Simulation summary

| Compound | Space group | Case | experiment | Method | Remark | Result |
|---|---|---|---|---|---|---|
| Ca₆HfS₈ | Fm-3m, #225 | - | - | DFT (PBEsol) | - | c44 30.24 GPa; Hill-averaged Poisson ratio 0.228; longitudinal wave speed cL in a polycrystal 5.690 km/s; transverse acoustic velocity vT in polycrystalline form 3.379 km/s; θD from elastic constants 389.9 K |
| SrZrO3 | R-3 | - | SrZrO3 (Pnma): Poisson's ratio = 0.25 | PET-OMat-S (machine-learned potential) | - | c44 43.41 GPa; Hill-averaged Poisson ratio 0.317; longitudinal wave speed cL in a polycrystal 5.974 km/s; transverse acoustic velocity vT in polycrystalline form 3.093 km/s; θD from elastic constants 415.2 K |
| YCoC | P4₂/mmc, #131 | - | - | PET-OMat-S (machine-learned potential) | - | c44 29.88 GPa; Hill-averaged Poisson ratio 0.347; longitudinal wave speed cL in a polycrystal 5.975 km/s; transverse acoustic velocity vT in polycrystalline form 2.892 km/s; θD from elastic constants 391.3 K |
| Pt2Ni2GeSi | P4mm | - | - | MACE-MPA-0 (machine-learned potential) | - | c44 3.41 GPa; Hill-averaged Poisson ratio 0.450; longitudinal wave speed cL in a polycrystal 4.080 km/s; transverse acoustic velocity vT in polycrystalline form 1.230 km/s; θD from elastic constants 175.7 K |
| Cd₄SSeTe₂ | P-4m2, #115 | - | - | Stillinger-Weber (force field) | - | c44 30.51 GPa; Hill-averaged Poisson ratio 0.276; longitudinal wave speed cL in a polycrystal 3.808 km/s; transverse acoustic velocity vT in polycrystalline form 2.118 km/s; θD from elastic constants 226.1 K |
| MgHgSn₂As₄ | I-4, #82 | - | - | GAM | - | c44 29.69 GPa; Hill-averaged Poisson ratio 0.259; longitudinal wave speed cL in a polycrystal 3.631 km/s; transverse acoustic velocity vT in polycrystalline form 2.070 km/s; θD from elastic constants 219.4 K |
| Li₂BaCrO₄ | I-42m, #121 | - | - | SevenNet-l3i5 (machine-learned potential) | - | c44 24.09 GPa; Hill-averaged Poisson ratio 0.326; longitudinal wave speed cL in a polycrystal 5.123 km/s; transverse acoustic velocity vT in polycrystalline form 2.601 km/s; θD from elastic constants 365.2 K |
| MgTi₃Cu₄ | R-3m, #166 | - | - | EAM (force field) | - | c44 28.87 GPa; Hill-averaged Poisson ratio 0.374; longitudinal wave speed cL in a polycrystal 5.103 km/s; transverse acoustic velocity vT in polycrystalline form 2.292 km/s; θD from elastic constants 308.9 K |
| NaLuTe₂ | R-3m, #166 | - | - | MACE-MPA-0 (machine-learned potential) | - | c44 15.62 GPa; Hill-averaged Poisson ratio 0.233; longitudinal wave speed cL in a polycrystal 2.996 km/s; transverse acoustic velocity vT in polycrystalline form 1.766 km/s; θD from elastic constants 185.2 K |
| KZnN3O6 | R3 | on the lattice of KCdN3O6 | - | SevenNet-l3i5 (machine-learned potential) | doubtful: a control may not isolate what it is meant to, or may not be quite as described | c44 2.85 GPa |
| silicon diselenide (SiSe₂) | P-3m1, #164 | - | - | PET-OMat-S+D3(BJ) (machine-learned potential) | - | c44 13.03 GPa; Hill-averaged Poisson ratio 0.275 |
| ordered HgS₀.₅Te₀.₅ | I-42d, #122 | - | - | r2SCAN meta-GGA | - | c44 21.96 GPa; Hill-averaged Poisson ratio 0.367; longitudinal wave speed cL in a polycrystal 2.961 km/s; transverse acoustic velocity vT in polycrystalline form 1.359 km/s; θD from elastic constants 145.8 K |